Calculated properties

Crystal, Symmetry, Case, Functional, Remark, ΔEB(Hf 4f) relative to the perfect crystal [eV]
HfZrO4, Pc, "Ta on Hf's site next to a vacancy of Hf, polar orthorhombic phase, Hf and Zr in alternate (001) planes, charge -1, atom: Hf with 6 O at 2.01 to 2.22 Å, 3.9 Å from the defect", PBEsol ΔSCF on r2SCAN geometries, "such values missed their lab check, which had only other elements; the frozen core may make Hf's shifts 10 to 20% too large", -0.03